Calculated properties

Decohesion between adjacent (111) planes in BAs (boron arsenide) (#216) was studied in r2SCAN meta-GGA (remark: this method missed its lab check; may depend on the slab's thickness; leaves out plastic flow and lattice trapping), where its minimum Griffith mode-I fracture toughness over crack-front directions equals 1.05 MPa m^0.5 and its maximum Griffith mode-I fracture toughness over crack-front directions equals 1.06 MPa m^0.5.
Within r2SCAN meta-GGA, cleavage on the (0001) plane of PtCoO2 (R-3m) (delafossite structure) (remark: this method missed its lab check; r2SCAN probably overstates the clean faces' magnetism; leaves out plastic flow and lattice trapping) is found to have an ideal brittle (Griffith) fracture toughness under mode I loading of 1.37 MPa m^0.5.
Within r2SCAN meta-GGA, cleavage on the (310) plane of Si (Fd-3m) (remark: this method missed its lab check; leaves out plastic flow and lattice trapping) is found to have a minimum Griffith mode-I fracture toughness over crack-front directions of 0.74 MPa m^0.5 and a maximum Griffith mode-I fracture toughness over crack-front directions of 0.76 MPa m^0.5.
Within r2SCAN meta-GGA, decohesion between adjacent (010) planes in Cu$_{3}$Sn (#59) (D0a, setting with a > c > b) (remark: this method missed its lab check; leaves out plastic flow and lattice trapping) is found to have a minimum Griffith mode-I fracture toughness over crack-front directions of 0.57 MPa m^0.5 and a maximum Griffith mode-I fracture toughness over crack-front directions of 0.60 MPa m^0.5.
Cleavage on the (111) plane of TiO2 (P42/mnm) (rutile-type structure) was studied in r2SCAN meta-GGA (remark: this method missed its lab check; may depend on the slab's thickness; the clean faces are a reconstruction, which may need heat to form; leaves out plastic flow and lattice trapping), where its minimum Griffith mode-I fracture toughness over crack-front directions equals 0.89 MPa m^0.5 and its maximum Griffith mode-I fracture toughness over crack-front directions equals 0.99 MPa m^0.5.